First-principles data

When NiPt₆Cu₅ in P2/m, #10 is calculated with r2SCAN, the μ_0M is 0.14 T and the degree of spin polarisation at the Fermi energy is -35 %.
When Sr₂Ce₂Ge₂O in I4/mmm, #139 is calculated with r2SCAN, the μ_0M is 0.12 T and the degree of spin polarisation at the Fermi energy is 80 %.
We ran r2SCAN on Fe₂Rh₃Si in Cmmm, #65 and found that its μ_0M is 1.21 T and its degree of spin polarisation at the Fermi energy is -51 %.
When NiRhIr₂ in C2/m, #12 is calculated with r2SCAN, the μ_0M is 0.27 T and the degree of spin polarisation at the Fermi energy is -27 %.
We ran r2SCAN on Hf₂MnFe₃ in P6₃/mmc, #194 and found that its μ_0M is 0.95 T and its degree of spin polarisation at the Fermi energy is 30 %.
When Y₈ZnC₄ in C2/m, #12 is calculated with r2SCAN, the μ_0M is 0.048 T and the degree of spin polarisation at the Fermi energy is 30 %.
We ran r2SCAN+rVV10 on Mn2TaSe6 in C2/m and found that its μ_0M is 0.40 T and its degree of spin polarisation at the Fermi energy is 73 %.
We ran r2SCAN on Ni₅AlSi in P4/mmm, #123 and found that its μ_0M is 0.045 T and its degree of spin polarisation at the Fermi energy is -48 %.
We ran r2SCAN+U on CrWO₄ in P2₁/c, #14 and found that its μ_0M is 0.72 T.
We ran r2SCAN on Ni₆AlGe in P4/mmm, #123 and found that its μ_0M is 0.17 T and its degree of spin polarisation at the Fermi energy is -73 %.
We ran r2SCAN on GaCrV₃Se₈ in R3m, #160 and found that its μ_0M is 0.34 T.
We ran r2SCAN on Ta₄CrMn₃ in P4/mmm, #123 and found that its μ_0M is 0.080 T and its degree of spin polarisation at the Fermi energy is -39 %.
When C₁₈H₁₈CuN₈O₁₆ in P1̄, #2 is calculated with r2SCAN+rVV10, the μ_0M is 0.020 T.
We ran r2SCAN on Nb₃Fe₈Sn in P3m1, #156 and found that its μ_0M is 1.21 T and its degree of spin polarisation at the Fermi energy is 30 %.
When La₄Rh₃Bi₈ in P4̄m2, #115 is calculated with r2SCAN+rVV10, the μ_0M is 0.024 T and the degree of spin polarisation at the Fermi energy is -1 %.
We ran r2SCAN+rVV10 on InPuCl4 in C2/c and found that its μ_0M is 0.32 T.
When Mn2Ni5Sn in Pbam is calculated with r2SCAN, the μ_0M is 1.21 T and the degree of spin polarisation at the Fermi energy is 2 %.
When Rb₂LiNiCl₆ in P3̄m1, #164 is calculated with r2SCAN+U+rVV10, the μ_0M is 0.049 T and the degree of spin polarisation at the Fermi energy is 100 %.
We ran r2SCAN+U on Ag₃PuF₈ in C2/m, #12 and found that its μ_0M is 0.20 T and its degree of spin polarisation at the Fermi energy is 100 %.
When ZrMn5Al in Pnma is calculated with r2SCAN, the μ_0M is 0.23 T and the degree of spin polarisation at the Fermi energy is -18 %.
We ran r2SCAN+rVV10 on PdF₅ in C2/c, #15 and found that its μ_0M is 0.16 T.
We ran r2SCAN on YMoFe₁₁ in Imm2, #44 and found that its μ_0M is 1.74 T and its degree of spin polarisation at the Fermi energy is 7 %. When YMoFe11 (tetragonal, I4/mmm) is measured, the saturation magnetisation is 1.12 T.
When LiPuCl₅ in C2/c, #15 is calculated with r2SCAN+U, the μ_0M is 0.22 T.
When CrMn3As4 in P2/m is calculated with r2SCAN, the μ_0M is 1.20 T and the degree of spin polarisation at the Fermi energy is 24 %.
When Y₆ScMg₅ in Immm, #71 is calculated with r2SCAN, the μ_0M is 0.017 T and the degree of spin polarisation at the Fermi energy is 13 %.
We ran r2SCAN+rVV10 on Cs4ScPu3S8 in R-3m and found that its μ_0M is 0.38 T.
We ran r2SCAN+rVV10 on C₁₃H₁₁CuN₃O₂S in P1̄, #2 and found that its μ_0M is 0.038 T.
We ran r2SCAN on MnAu₅ in P4/mmm, #123 and found that its μ_0M is 0.48 T and its degree of spin polarisation at the Fermi energy is -10 %.
We ran r2SCAN on V5Mn4Co in P4/mmm and found that its μ_0M is 0.095 T and its degree of spin polarisation at the Fermi energy is 9 %.
When CrZn₄ in I4/m, #87 is calculated with r2SCAN, the μ_0M is 0.62 T and the degree of spin polarisation at the Fermi energy is -13 %.
We ran r2SCAN on Gd₃Ir in Pnma, #62 and found that its μ_0M is 2.39 T and its degree of spin polarisation at the Fermi energy is 20 %.
When Cu₂MoBr₆ in C2/m, #12 is calculated with r2SCAN+U+rVV10, the μ_0M is 0.050 T and the degree of spin polarisation at the Fermi energy is -100 %.